Computed values

According to r²SCAN ΔSCF on r²SCAN+rVV10 geometries, an O atom (bonded to C; O-C 1.14 Å; one of 2 alike) of intact adsorbed Co(CO)3(NO) on bare NiSi(010), in the setting Pnma, whose b is the shortest axis (coverage 0.89 per nm²) (remark: not checked against measurements; the thin slab distorts; the surface is metastable, as it has a lower form; partly dissociated, with a bond stretched by over 18%; a bond of the surface opens) has a core-level O 1s binding-energy shift (relative to O bonded to C in gaseous Co(CO)3(NO), after adding the adsorbate-free surface's work function) of -2.64 eV, an initial-state part of the O 1s shift (relative to O bonded to C in gaseous Co(CO)3(NO), after adding the adsorbate-free surface's work function) of -0.25 eV and a final-state (screening) part of the O 1s shift (relative to O bonded to C in gaseous Co(CO)3(NO), after adding the adsorbate-free surface's work function) of -2.39 eV.
According to r2SCAN, an Al–Si defect pair (Al_{Si}–Si_{N}) in β-trisilicon tetranitride in P63/m (charge +4, Cs symmetry, local vibrational mode: the 2nd highest of 3, mostly of atoms other than the defect's Al, in a phonon gap) (remark: its lab check passed, but had no case like this) has a harmonic wavenumber of 784 cm-1.
At the a collision-limit estimate on PBE0-D3(BJ) level, the gas-phase reaction AlHCl2 → AlCl2 + H (remark: not checked against measurements) shows a log10 of an upper bound on the high-pressure rate constant in s⁻¹ (200 °C) of -19.9, a log10 of an upper bound on the high-pressure rate constant in s⁻¹ (300 °C) of -13.5 and a log10 of an upper bound on the high-pressure rate constant in s⁻¹ (400 °C) of -9.0.
At the r²SCAN with HSE06 band edges level, Sb on Al's site in CuAu-ordered GaAlAs2 in P-4m2 (an ordered alloy) shows a zero phonon line (electron capture at charge +2) of 1.02 eV, a relaxation energy (electron capture at charge +2) of 0.20 eV, a mean phonon energy (electron capture at charge +2) of 27 meV, a lower bound on the Huang Rhys factor (electron capture at charge +2) of 7.2, a classical barrier to nonradiative capture (electron capture at charge +2) of 0.84 eV and an emission width at 300 K (electron capture at charge +2) of 0.25 eV.
According to r2SCAN, one added water molecule (whole or as two hydroxyls) in amorphous In-Zn oxide (In:Zn = 1:2) (charge 0, as two hydroxyls, with O bonded to Zn at 2.07 Å, Zn at 2.09 Å, In at 2.19 Å, and O bonded to Zn at 2.17 Å, In at 2.20 Å, Zn at 2.21 Å) (remark: a learned potential made the glass) has a highest harmonic wavenumber of the defect's atoms, with the host held of 3312 cm-1 and a mean Bader charge of that O of -1.30 e.
According to transition-state theory on optB88-vdW//r²SCAN+rVV10, tricarbonyl(1,3-cyclohexadiene)ruthenium adsorbed on a full inhibitor layer of acetylacetone (enol) (bound by Hacac → C5H7O2* + ½ H2; 3.4 per nm²), less one molecule per cell, on bare TiN(100) (1.78 nm² cell, gas at 10 Pa) (remark: not checked against measurements; its electronic state is in doubt; with estimated vibrations) has a log10 of the equilibrium fractional coverage by the intact molecule, ignoring reactions (250 °C) of -9.5.
At the HSE06 on r²SCAN geometries level, a Zn atom (bonded to 4 O; 3.47 Å from the defect) at interstitial H (charge +1; as a hydroxyl; nearest metals Zn at 2.4 Å, Zn at 2.4 Å, Zn at 2.4 Å, Zn at 2.5 Å and Zn at 2.5 Å) in amorphous In-Zn-O with In:Zn = 1:5 (remark: such values missed their lab check; a learned potential made the glass) shows a quadrupole coupling C_Q of ⁶⁷Zn of -17.7 MHz.
At the rev-vdW-DF2 level, the reaction Ir(EtCp)(cod)* → Ir(EtCp)* + cod* on Ir(111) (cod: 1,5-cyclooctadiene) (remark: this method missed its lab check; DFT didn't follow the whole path) shows an activation barrier from the adsorbed reactant of 1.66 eV and an energy of the transition state relative to the gas-phase reactant of 0.32 eV.
At the PBE0-D3(BJ)//ωB97X-D3(BJ) level, the gas-phase dissociative electron attachment e⁻ + GaEtCl → GaCl + C2H5⁻ (remark: not checked against measurements) shows a thermochemical threshold energy at 0 K of 1.11 eV.
At the LAK on r²SCAN geometries level, a Ga atom (bonded to 4 O; 3.16 Å from the defect) at interstitial H (charge +1; as a hydroxyl; nearest metals In at 2.6 Å, Zn at 2.7 Å, In at 2.7 Å, Ga at 2.7 Å and In at 2.8 Å) in a-In–Ga–Zn–O with cation ratio In:Ga:Zn = 3:1:1 (remark: such values missed their lab check; a learned potential made the glass) shows a quadrupole coupling C_Q of ⁷¹Ga of 17.9 MHz.
At the r²SCAN with HSE06 band edges level, an As-on-F substitution in trigonal yttrium oxide fluoride (remark: such peaks were too low in GaN) shows an emission peak if radiative (hole capture at charge 0) of 2.30 eV.
According to r²SCAN ΔSCF on r²SCAN+rVV10 geometries, a Cl atom (in Cl2MoO; bonded to Mo; accepting an H bond from O) of the adsorbed product of the step O-MoOCl3* + H → O-MoOCl2* + HCl (earlier: MoOCl4 binds at O-H and loses Cl as HCl) on α-cristobalite SiO2(101) surface with 4.9 single silanol groups per nm² (coverage 0.61 per nm²) (remark: not checked against measurements; the product may have lower forms) has a core-level Cl 2p3/2 binding-energy shift (relative to Cl bonded to Mo in gaseous MoOCl4) of -1.11 eV, an initial-state part of the Cl 2p3/2 shift (relative to Cl bonded to Mo in gaseous MoOCl4) of -0.79 eV and a final-state (screening) part of the Cl 2p3/2 shift (relative to Cl bonded to Mo in gaseous MoOCl4) of -0.32 eV.